Calculated properties

compound; space group; system; functional; remark; density of states within about 0.4 eV of the Fermi energy [states/eV per atom]
VNi2Si3; P-4m2, no. 115; -; optB88-vdW; -; 0.635
Y2Pt3CuGa4; C222, no. 21; substitutional hafnium on the yttrium site, sublattice concentration 1/6; GGA-PBEsol; -; 0.530
MoSi3C4; P1, no. 1; neutral vacancy on the carbon sublattice (site 2 of 4), supercell of 32 atoms; r²SCAN+SOC; doubtful: the cells may differ in a second way, such as a distortion that only some of them made, so their differences needn't come from the stated change; 0.253
Nb4ZnSi; P4/mcc; -; rMS-RPBEl; -; 0.702